According to a mean-field microkinetic model on RPBE//rev-vdW-DF2 (worse than guessing on published processes), thermal ALD of Rh on Rh(211) from Rh(C2H4)2Cp, then O3 (doses: 10 Pa for 2 s then 100 Pa for 10 s, with 5 s purges) (remark: this model missed its lab check; every site acts as a step edge in the model; the precursor already loosens a ligand as it lands; the model has no sink for the precursor's carbon, so any that stays limits growth; saturation is unsure, as dense layers rebuild the surface; self-limited growth) has a net Rh atom uptake per ALD cycle at 200 °C of 1.2 atoms/nm² and a net Rh atom uptake per ALD cycle at 300 °C of 1.1 atoms/nm².